Zr6NiGa2 in P-62m / HSE12s / computed band gap Eg 0.00 eV